an O vacancy in amorphous In-Ga oxide (In:Ga = 3:1), mean over samples | DD-PBE0 (remark: a learned potential made the glass; not checked against measurements) | activation energy for long-range migration out of the deepest trap site, charge +2 1.45 eV
amorphous In-Ga-Zn-O (In:Ga:Zn = 3:1:1), Zn atom (bonded to 4 O; 3.30 Å from the defect) at an O vacancy (charge +2; the missing O was bonded to 1 In and 3 Zn; nearest metals Zn at 2.2 Å, Zn at 2.6 Å, In at 2.7 Å, Zn at 2.7 Å and Zn at 3.3 Å) | HSE06 on r²SCAN geometries (remark: such values missed their lab check; a learned potential made the glass) | C_Q (e²qQ/h) of ⁶⁷Zn -16.8 MHz
4H-silicon carbide, nitrogen at the carbon position neighboring the hydrogen interstitial, quasi-cubic C site, spin moment 1 μB in charge state +1 and 0 μB in charge state 0 | HISS (remark: one charge is never the lowest (negative U); this method missed its lab check) | transition level ε(+1/0) measured from the VBM 0.70 eV | donor ionization energy (+1/0) 2.98 eV
the aqueous cleavage of the Ge-Ge bond of Ge(GeH3)2F-GeH3 (a cluster model of germanium) by HF2⁻, 3 further explicit waters, etchant at 1 mol/L, associative path | r²SCAN-D4/SMD//B3LYP-D4 (remark: this method missed its lab check; in ωB97M-V/SMD it lies below a neighboring minimum, so is no barrier from that side) | Gibbs energy of the second transition state relative to the separated reactants (Ge-F forms, Ge-Ge breaks and H transfer, 25 °C) 120.2 kJ/mol | ΔG‡ for H transfer via TS3 measured from the separated reactants at 25 °C 115.0 kJ mol⁻¹
ZnInGaO4 (R3m), Ge on In's site, in the growth that favours it most, with chemical potentials relative to the elements of 0 eV for Ge and -0.34 eV for In | r²SCAN with HSE06 band edges + a hydrogenic model with r²SCAN's band mass (remark: not checked against measurements) | defect formation energy ΔH$_{D}$,q (q = 0, E$_{F}$ = E$_{V}$) 0.90 eV
bare a-HfO$_{2}$, etch step NF3(g) → 2 F (each on 1 Hf) + NF (on 1 O) (NF3 breaking its N-F bond), cell area 1.19 nm² | HSE06-D3(BJ)//r²SCAN+rVV10 (remark: not checked against measurements; one patch of a glass that a learned potential made) | activation energy from the adsorbed state 0.36 eV | transition-state energy relative to the separated reactants -0.11 eV | reverse activation energy 4.74 eV | maximum energy climb along the reaction path, from any state to a later one 0.36 eV
the reaction CCHCHCO* → CHCHC* + CO* on Ru(10-11) | RPBE//rev-vdW-DF2 | activation barrier relative to the adsorbed reactant 0.66 eV
the aqueous cleavage of the Ge-Ge bond of Ge(OH)3-GeH3 (a cluster model of germanium) by HF, 3 further explicit waters, etchant at 1 mol/L, associative path | ωB97M-V/C-PCM//B3LYP-D4 (remark: this method missed its lab check; the change with temperature is unreliable; ωB97M-V's barriers for Ge and SiGe are far above those from measured etch rates) | log10 of the per-bond transition state theory rate in s⁻¹ at 80 °C in 1 M etchant -12.8
gaseous Co(CO)4 | PBE0-D3(BJ) | Co-L bond length (L = C donor atom, central Co) 1.819 Å | IAO partial charge of the central Co atom 0.67 e | Bader charge on the central Co 0.63 e
porous organosilica glass (SiCOH) with Me/Si = 2/3 (simulation cell: Si$_{27}$C$_{18}$O$_{45}$H$_{54}$), reaction Si-O + HCl → Si-Cl + H-O of one molecule with one Si-O bond, in the pre-reaction complex at one 1.64 Å bond selected for its low-energy transition state, attacked Si coordinated to 3 O and 1 C, leaving O to 2 Si at 133° to that bond | r²SCAN+rVV10 (remark: the glass is a bond-switching model) | QTAIM charge of the attacked Si center 3.15 e | Bader charge on the leaving O atom -1.63 e | AIM charge on the chlorine atom from the reactant molecule -0.40 e | Bader charge on the transferred H atom 0.37 e
the gas-phase reaction HF + Si(OCH3)(OSiH3)3 → Si(OH)(OSiH3)3 + CH3F, second reactant: a molecular model of a methoxy group; surface modeled: silica | r²SCAN-D4//ωB97X-D3(BJ) (remark: not checked against measurements) | enthalpy of the singlet transition state relative to the separated reactants at 298 K 224.4 kJ mol⁻¹
Cu$_{2}$O(100) with 5.6×10¹⁴ cm⁻² bridging OH (copper native oxide model), reaction O-H* + HfCp2Cl2 → O-Hf(C5H5)2Cl* + HCl (HfCp2Cl2 = dichlorobis(cyclopentadienyl)hafnium), supercell area of 1.43 nm² | optB88-vdW//r²SCAN+rVV10 (remark: not checked against measurements) | ΔE$_{rxn}$ (separated reactants → adsorbed products) -0.70 eV | E(separated products) − E(separated reactants) -0.38 eV | ΔE, separated reactants → separated products, annealed surface -0.56 eV | energy required to desorb the gaseous product 0.32 eV
gas-phase dissociation ScMe⁻ → Sc + CH3⁻ | ωB97M-V//ωB97X-D3(BJ) (remark: not checked against measurements) | D(0 K) 2.77 eV
α-cristobalite SiO2(101) with 4.9 single silanols per nm², O atom (in Cl3GeH2HfO3; bonded to H and Ge; accepting an H bond from O, donating an H bond to O; one of 2 alike) of the adsorbed product of the step Ge-O-H* + HfCl4 → Ge-O-HfCl3* + HCl (earlier: GeCl4 binds at O-H and loses Cl as HCl, then H2O replaces the grafted group's Cl with OH, releasing HCl (three times)), coverage 0.61 per nm² | PBEsol ΔSCF on r²SCAN+rVV10 geometries (remark: not checked against measurements; the product may have lower forms) | O 1s binding energy shift relative to O bonded to 2 H in gas-phase H$_{2}$O -2.04 eV
gas-phase reaction ZnCl2(C2H4) → ZnCl2 + C2H4 | r²SCAN-D4//PBE0-D3(BJ) (remark: not checked against measurements; a ligand is only loosely held) | BDE_298 34.0 kJ mol⁻¹
free-standing wz-ZnO(0001) (bulk space group P6_3mc, thickness of 4 cation layers), bare, faces named by its polarization as cut | r²SCAN+rVV10 (remark: not checked against measurements; the film left that phase as it relaxed, and what it became depends on the search) | mean cation Bader charge Q$_{B}$ in cation layer 1 from the positively polarised surface 1.27 e | mean cation Bader charge Q$_{B}$ in cation layer 2 from the positively polarised surface 1.28 e | mean cation Bader charge Q$_{B}$ in cation layer 3 from the positively polarised surface 1.28 e | mean cation Bader charge Q$_{B}$ in cation layer 4 from the positively polarised surface 1.27 e
amorphous In-Ga oxide (In:Ga = 1:5), Ga atom (bonded to 4 O; 3.72 Å from the defect) at interstitial H (charge -1; as a hydroxyl; nearest metals Ga at 2.5 Å, Ga at 2.5 Å, Ga at 2.7 Å, Ga at 3.0 Å and Ga at 3.1 Å) | HSE06 on r²SCAN geometries (remark: such values missed their lab check; a learned potential made the glass; metals trap two of the electrons, and in HSE06 such forms are almost never as stable as charge +1; includes a lasting rearrangement of the glass) | C_Q (e²qQ/h) of ⁷¹Ga 14.9 MHz
wurtzite-type ZnO with cadmium substituted on 16.7% of the cation sites, stress-free, Zn$_{40}$Cd$_{8}$O$_{48}$ SQS supercell, one configuration | GGA-PBEsol (remark: not checked against measurements; the gap is narrow, which makes responses unsure) | static k value perpendicular to the c-axis at fixed strain 11.22 | low-frequency dielectric constant for E ∥ c, clamped cell 11.97
Al_Ni antisite 4.3 Å below the Al-terminated NiAl(100) surface | BEEF-vdW on rescaled rev-vdW-DF2 geometries (remark: the same calculation in rev-vdW-DF2 missed its lab check on pure metals; the clean slab may be magnetic) | formation energy of substitutional Al on the Ni site, referenced to solid Al and ferromagnetic solid Ni 1.68 eV
SiH$_{2}$Cl$_{2}$ on hydroxylated α-Al$_{2}$O$_{3}$(0001) with 15.3 bridging OH per nm², molecularly adsorbed at 0.73 per nm² | RPBE-D3//r²SCAN+rVV10 (remark: not checked against measurements; a bond of the surface opens) | adsorption energy (negative if bound) -0.51 eV
gaseous InCl2(SMe), name: dichloro(methanethiolato)indium | ωB97M-V without VV10//ωB97X-D3(BJ) (remark: not checked against measurements) | mean static electronic polarizability ⟨α⟩ 14.7 Å³
Na$_{2}$PdH$_{2}$ (I4/mmm), relaxed using the r2SCAN functional | r²SCAN + Boltzmann transport with a constant mean free path (remark: this method missed its lab check; so anisotropic that a polycrystal's value can lie far from the mean) | apparent carrier concentration from the magnitude of the mean Hall coefficient at 295 K 0.0698 ×10²² cm⁻³ | Hall mobility at 295 K divided by the mean free path in nm 10.7 cm2/V·s
hexagonal tantalum disilicide | RPA@PBEsol//rev-vdW-DF2 (remark: not checked against measurements) | E$_{form}$ -0.5 eV atom⁻¹ [measured: formation enthalpy = -119.3 kJ/mol (298 K)]
Mo monomer on W(211) | transition-state theory on RPBE with PBEsol's prefactor (remark: the same calculation in r2SCAN+rVV10 missed its lab check on barriers) | k$_{hop}$ per path along the easiest direction (T = 25 °C) 1.1 s⁻¹ | k$_{hop}$ per path along the easiest direction (T = 100 °C) 340 s⁻¹ | k$_{hop}$ per path along the easiest direction (T = 250 °C) 240000 s⁻¹ | k$_{hop}$ per path along the easiest direction (T = 400 °C) 9e+06 s⁻¹
Si(100)-(2×1), with one H on each dimer atom, recoil ejection of SiH from the surface, kick 25° from the outward normal at a random open azimuth to the group SiH as a whole, which has 3 Si-Si bonds to the surface and whose Si lies 1.39 Å below the highest atom, 1.18 nm² cell at 0 K, one trajectory after a recoil of 9.44 eV | r²SCAN molecular dynamics | restoring force on SiH at 124.85 fs 0.37 eV/Å | restoring force on SiH at 175.49 fs 0.20 eV/Å | restoring force on SiH at 232.69 fs -0.14 eV/Å
titanium nitride (TiN) (Fm$\bar{3}$m), interstitial hydrogen (H$_{\mathrm{i}}$) diffusion | PBEsol on rescaled r²SCAN geometries (remark: not checked against measurements) | migration barrier for 3D diffusion without ZPE correction 0.31 eV | 3D diffusion barrier with r2SCAN zero-point correction 0.33 eV
slab of Si$_{0.5}$Ge$_{0.5}$(100)-(2×1) with each dimer atom capped by a single H and HCl subsequently added at an areal density of 4.9 nm⁻², recoil ejection of GeH2 from the surface, kick along the outward normal to the group GeH2 as a whole, which has 1 Ge-Si and 1 Ge-Ge bonds to the surface and whose Ge lies 3.36 Å below the highest atom, 1.22 nm² cell at 0 K, one trajectory after a recoil of 5.831 eV | r²SCAN molecular dynamics | maximum substrate atom displacement at the moment of GeH$_{2}$ escape 1.99 Å
iridium (Ir), vacancy-assisted diffusion of substitutional germanium on iridium sites, path: the lowest for long-range travel | GGA-PBEsol (remark: this method missed its lab check) | activation energy for migration under hydrostatic strain, volume change -1.5% 2.394 eV | activation energy for migration under hydrostatic strain, volume change +1.5% 2.212 eV | diffusion barrier with -2% equibiaxial strain applied in the (111) plane (most favourable orientation) 2.342 eV | diffusion barrier with +2% equibiaxial strain applied in the (111) plane (most favourable orientation) 1.993 eV | migration energy at -1% strain under uniaxial stress along [100], most favorable orientation 2.276 eV | migration energy at +1% strain under uniaxial stress along [100], most favorable orientation 2.184 eV
the aqueous equilibrium NH2OH ⇌ NH2O⁻ + H⁺, ligand, in any protonation state: hydroxylamine | r²SCAN-D4/SMD//B3LYP-D4 with no outer waters and a literature proton hydration energy (remark: the same calculation in ωB97M-V/SMD missed its lab check; the method's mean absolute error on like measurements is 3.4 log units) | pK_a at 25 °C 26.2
gas-phase dissociative electron attachment e⁻ + PMe2(OtBu) → PMe(OtBu) + CH3⁻ | B2GP-PLYP-D3(BJ)//ωB97X-D3(BJ) (remark: not checked against measurements) | thermochemical threshold E$_{th}$(0 K) 2.98 eV
gaseous B2(OH)4, name: tetrahydroxydiboron | PBE0-D3(BJ)//ωB97X-D3(BJ) (remark: the ion is at best metastable) | IP_ad 9.29 eV
gas-phase dissociative electron attachment e⁻ + TeMe(CF3) → Te(CF3) + CH3⁻ | PBE0-D3(BJ)//ωB97X-D3(BJ) (remark: not checked against measurements) | thermochemical threshold E$_{th}$(0 K) 2.40 eV